Crystal	Space group	System	Functional	Remark	net spin moment [μB per atom]
Mg3CoF8	Cmmm	+1% biaxial strain in the (100) plane	PBEsol	-	0.25
MnZnO2	P3m1	-	PBE+U	not the ground state	1.25
MnZn3	Pm-3m	-	LDA	not the ground state	0.54
VTaO4	Pnc2	-	PBEsol+U	-	0.33
Na6MnCl8	Fm-3m	+1.5% uniaxial strain along [110]	PBEsol	-	0.33
Ca2InCrO5	Ima2	-	r2SCAN	-	0.00
Pd2NiCd	Pmm2	spins ferromagnetic	PBE	-	0.10
CdMnTe2	Cm	+1.5% uniaxial strain along [100]	PBE	-	0.00